{"compound": "an O vacancy near the interface of SiO2 on the polar faces of 4H-SiC", "system": "0.9 Å into the amorphous SiO2 from interface 1, the Si face, (0001), of 4H-SiC against SiO2", "method": "HSE06 hybrid DFT", "remark": "one site in one model; shallow levels aren't counted", "favored charge state with the Fermi energy at the 4H-SiC VBM [e]": 2, "thermodynamically stable charge state with the Fermi level at the 4H-SiC CBM [e]": 0.00}